First-principles data

| crystal | symmetry | system | functional | remark | result |
|---|---|---|---|---|---|
| amorphous In₂O₃ containing an F_i defect | - | at a site where it rests at charge -1 as a fluoride ion, with F bonded to In at 2.24 Å, In at 2.40 Å, In at 2.41 Å, In at 2.58 Å, Fermi level at the conduction band minimum, against ½F2 | HISS | a learned potential made the glass; not checked against measurements; one site in one model | formation energy in charge state -1 -4.16 eV |
| gaseous NbOCl⁺ | - | cation of: chlorooxoniobium | ωB97M-V//ωB97X-D3(BJ) | - | ground-state spin multiplicity (2S + 1) 2 |
| alpha-aluminium oxide | - | O-site vacancy paired with a substitutional F impurity at the O site (VO–FO), minimum-energy configuration at every charge state | HSE | the supercell may bias an open shell's anisotropy; not checked against measurements | ΔE^f (q = 0, hydrostatic, ΔV/V_0 = -1.5%) 94 meV; ΔE^f (q = 0, hydrostatic, ΔV/V_0 = +1.5%) -103 meV; strain-induced shift in formation energy under -2% in-plane biaxial strain on (001), charge state q = 0 -49 meV; strain-induced shift in formation energy under +2% in-plane biaxial strain on (001), charge state q = 0 -75 meV; E_form(ε = -1%) − E_form(ε = 0), uniaxial σ ∥ [100], q = 0, lowest-energy orientation -48 meV; E_form(ε = +1%) − E_form(ε = 0), uniaxial σ ∥ [100], q = 0, lowest-energy orientation -33 meV |
| quartz (silicon dioxide) | P3₂21, #154 | Si-site vacancy paired with an O-site vacancy (VSi–VO), charge -2, atom: O with 1 Si at 1.54 Å, 1.8 Å from the defect | PBEsol ΔSCF on r2SCAN geometries | such values missed their lab check | O 1s BE shift vs. pristine crystal -5.34 eV |
| Y2Ni2In | Cmmm | r2SCAN structure, axes c < a < b | HSE06 + Boltzmann transport with a constant relaxation time | the same calculation in r2SCAN missed its lab check on Hall coefficients for a constant mean free path; a component's sign depends on the scattering that is assumed; so anisotropic that a polycrystal's value can lie far from the mean | ordinary low-field Hall coefficient R_H for B ∥ a at 295 K (negative for electrons) -3.21 ×10⁻¹⁰ m³/C; initial slope dρ_H/dB of the ordinary Hall resistivity for B ∥ b at 295 K (negative if electron-like) -0.650 ×10⁻¹⁰ m³/C; initial slope dρ_H/dB of the ordinary Hall resistivity at 295 K for B ∥ c (negative if electron-like) -1.49 ×10⁻¹⁰ m³/C; direction-averaged ordinary low-field Hall coefficient R_H at 295 K (negative for electrons) -1.78 ×10⁻¹⁰ m³/C |
| monoclinic hafnium dioxide | - | substitutional Li impurity at the Hf site (LiHf), -3 charge state, 1 × 10²⁰ defects per cm³, excluding scattering by free carriers, isotropic average | PBEsol (partly with r2SCAN force constants) + T-matrix and Boltzmann transport | the same calculation in r2SCAN missed its lab check on dopants that give free carriers; the defect's scattering is probably a little low; the host's anharmonic force constants fit less well than usual; rough, as an atom is too loosely held to be harmonic | lattice thermal conductivity (LTC) at T = 200 K 12.8 W m⁻¹ K⁻¹; lattice thermal conductivity (LTC) at T = 400 K 7.37 W m⁻¹ K⁻¹; lattice thermal conductivity (LTC) at T = 600 K 5.36 W m⁻¹ K⁻¹ |
| wurtzite GaN with Zn on 16.7% of the cation sites and Nb on 8.33% of the cation sites | - | stress-free, one quasi-random Ga36Zn8Nb4N48 cell, uniform polarization reversal through the layered hexagonal structure | DFT-LDA | not checked against measurements | ferroelectric switching barrier 357.6 meV per formula unit; energy offset of the reversed-polarization state from the starting state, without dopant migration 1.4 meV per formula unit; spontaneous polarization P_s (half the switched charge along c) 133.9 μC cm⁻² |
| hydroxylated monoclinic ZrO2(001), with 7.5 bridging OH per nm² | - | surface O atom (bonded to 2 Zr; accepting an H bond from O; 0.3 Å below the surface's top heavy atom; one of 4 alike) | HSE06 ΔSCF on r2SCAN+rVV10 geometries | its lab check passed, but had no case like this | oxygen 1s ionisation energy referred to the vacuum level and calibrated against one measured line 534.55 eV; ΔBE(O 1s) vs. the substrate peak -0.50 eV |